Simulation summary

sodium nickel trifluoride (NaNiF3) (No. 62); r²SCAN+U and HSE06; ν of the strongest IR band 436 cm⁻¹; highest infrared intensity among the vibrational modes 176 km/mol; IR intensity summed over all modes 964 km/mol; highest polar longitudinal optical phonon frequency 537 cm⁻¹